DFT results

compound & symmetry & case & measured & method & result \\
\hline
Mg$_{2}$SbBr & R-3m & - & - & DFT-r2SCAN & crystal density 3.894 g/cm3; mean NN distance 2.909 Å; a-axis lattice constant 4.295 Å; unit cell dimension c 20.04 Å; average distance from the Mg site to its 6 nearest neighbors 3.002 Å \\
ZrTa$_{2}$C$_{3}$ & C2/m & - & - & DFT-r2SCAN & crystal density 11.59 g/cm3; mean NN distance 2.253 Å \\
CaTiMn$_{4}$Si$_{4}$ & C2/m & - & - & DFT-PBEsol & crystal density 4.916 g/cm3; mean NN distance 2.399 Å; a-axis lattice constant 10.82 Å; lattice constant b 3.895 Å; unit cell dimension c 7.104 Å; angle between the a and c axes of the conventional cell 108.5 ° \\
Heusler Ni2MnSn & Fm-3m & - & a = 6.05 Å (L2_1 Heusler) & DFT-PBEsol & crystal density 9.129 g/cm3; mean NN distance 2.581 Å; a-axis lattice constant 5.960 Å; average distance from the Mn site to its 8 nearest neighbors 2.581 Å \\
Sr$_{2}$ZrTiO$_{6}$ & P4/mmm & ordered P4/mmm structure with 33% unlike-atom pairs & - & DFT-PBEsol & crystal density 5.257 g/cm3; mean NN distance 2.129 Å \\
TaTiSi$_{4}$ & F222 & - & - & DFT-PBEsol & crystal density 6.693 g/cm3; mean NN distance 2.536 Å; a-axis lattice constant 4.778 Å; lattice constant b 8.248 Å; unit cell dimension c 8.591 Å; average distance from the Ta site to its 10 nearest neighbors 2.684 Å \\
TbCd$_{2}$Ga & Fm-3m & - & - & DFT-PBEsol & crystal density 8.773 g/cm3; mean NN distance 3.032 Å; a-axis lattice constant 7.002 Å; average distance from the Cd site to its 8 nearest neighbors 3.032 Å \\
HfZr$_{3}$Se$_{8}$ & R-3m & - & - & DFT-PBEsol & crystal density 7.087 g/cm3; mean NN distance 2.666 Å; a-axis lattice constant 4.952 Å; unit cell dimension c 35.87 Å; average distance from the Se site to its 4 nearest neighbors 2.825 Å \\
Sn$_{3}$Si$_{5}$ & Pm & - & - & DFT-PBE & crystal density 4.032 g/cm3; mean NN distance 2.488 Å; a-axis lattice constant 7.298 Å; lattice constant b 4.084 Å; unit cell dimension c 13.72 Å; angle between the a and c axes of the conventional cell 90.06 ° \\
Ta$_{2}$W$_{3}$NbC$_{6}$ & Cm & - & - & DFT-PBEsol & crystal density 13.81 g/cm3; mean NN distance 2.201 Å; a-axis lattice constant 5.923 Å; lattice constant b 5.695 Å; unit cell dimension c 7.827 Å; angle between the a and c axes of the conventional cell 100.9 ° \\
TiNbGe$_{4}$ & Amm2 & - & - & DFT-PBE & crystal density 7.171 g/cm3; mean NN distance 2.652 Å; a-axis lattice constant 3.748 Å; lattice constant b 3.708 Å; unit cell dimension c 14.37 Å; average distance from the Ge site to the atoms in its nearest-neighbour shell 2.717 Å \\
In$_{2}$Te$_{3}$ & C2/m & - & In2Te3 (fcc, F-43m): density = 5.78 g/cm³ & PBE+D3(BJ) & crystal density 6.595 g/cm3; mean NN distance 2.909 Å; a-axis lattice constant 16.41 Å; lattice constant b 4.202 Å; unit cell dimension c 8.980 Å; angle between the a and c axes of the conventional cell 95.20 ° \\
Sr$_{2}$ZrHfO$_{6}$ & P4mm & - & - & DFT-PBEsol & crystal density 6.427 g/cm3; mean NN distance 2.171 Å; a-axis lattice constant 4.106 Å; unit cell dimension c 8.291 Å; smallest separation between any zirconium atom and another atom 2.029 Å \\
CoIrSi$_{4}$ & R-3m & - & - & DFT-PBE & crystal density 7.084 g/cm3; mean NN distance 2.354 Å; a-axis lattice constant 3.878 Å; unit cell dimension c 39.26 Å; average distance from the Ir site to its 8 nearest neighbors 2.468 Å \\
Sc2GaBiO6 & Cm & - & - & DFT-PBEsol & crystal density 6.551 g/cm3; mean NN distance 2.039 Å; a-axis lattice constant 12.57 Å; lattice constant b 3.187 Å; unit cell dimension c 6.615 Å; angle between the a and c axes of the conventional cell 117.3 ° \\
HfSiO$_{4}$ & P-4m2 & - & HfSiO4 (phase not stated): density = 6.97 g/cm³ & DFT-PBE & crystal density 7.152 g/cm3; mean NN distance 1.880 Å; a-axis lattice constant 3.330 Å; unit cell dimension c 5.665 Å; average distance from the Si site to its 4 nearest neighbors 1.814 Å \\